With r²SCAN ΔSCF, we obtain for a Hf atom (bonded to 7 O at 2.05 to 2.35 Å; 3.1 Å into the amorphous HfO2 from the electrode's outer plane) in a stack of amorphous HfO2 capacitor with W(110) electrodes and 6.2 excess O atoms per nm² (remark: atoms' shifts narrowly missed their lab check; one small model of the interface; the stack has a lower, rebuilt form; a final state screened by an electron from the metal, up to 1 eV under the poorly screened one; the oxide's binding energies are probably too high) a ΔBE (Hf 4f, Fermi-referenced solid minus vacuum-referenced HfF4 gas) of -8.55 eV.
Calculations on a Hf atom (bonded to 6 O at 2.07 to 2.48 Å and 1 C at 2.12 Å; bonded to the added C; 2.8 Å into the orthorhombic Hf0.5Zr0.5O2 from the electrode's outer plane that the polarization points towards) at C on O's site (1.4 Å outside the electrode's outer plane that the polarization points towards) in a stack of orthorhombic Hf0.5Zr0.5O2 between TiN(111) electrodes with 5.6 more O per nm² with LAK ΔSCF on r²SCAN geometries (remark: atoms' shifts narrowly missed their lab check; one small model of the interface; the oxide has a head-to-head domain wall; a final state screened by an electron from the metal, up to 1 eV under the poorly screened one; the oxide's binding energies are probably too high) yield a ΔBE (Hf 4f, Fermi-referenced solid minus vacuum-referenced HfF4 gas) of -8.75 eV.
With LAK ΔSCF on r²SCAN geometries, we obtain for a Hf atom (bonded to 7 O at 2.06 to 2.27 Å; 5.5 Å into the amorphous HfO2 from the electrode's outer plane) in a stack of amorphous HfO2 between Pt(111) electrodes (remark: atoms' shifts narrowly missed their lab check; one small model of the interface; the stack has a lower, rebuilt form; the oxide's binding energies are probably too high) a ΔBE (Hf 4f, Fermi-referenced solid minus vacuum-referenced HfF4 gas) of -9.34 eV.
With PBEsol ΔSCF on r²SCAN geometries, we obtain for a Hf atom (bonded to 5 O at 2.02 to 2.13 Å and 1 N at 2.19 Å; 2.3 Å into the amorphous HfO2 from the electrode's outer plane) in a stack of a-HfO2 between two TiN(001) contacts (remark: atoms' shifts narrowly missed their lab check; one small model of the interface; the stack has a lower, rebuilt form; a final state screened by an electron from the metal, up to 1 eV under the poorly screened one; the oxide's binding energies are probably too high) a ΔBE (Hf 4f, Fermi-referenced solid minus vacuum-referenced HfF4 gas) of -9.04 eV.